tetragonal Sr2MgWO6, -3% biaxial strain parallel to (001) by r2SCAN → calculated band gap 3.59 eV; vs measured: unstrained Sr2MgWO6 (I4/m): optical gap 3.6 eV (onset of absorption, approximate)
CsCl-type PdMn by PBEsol (remark: not the ground state) → net moment 2.23 μB/atom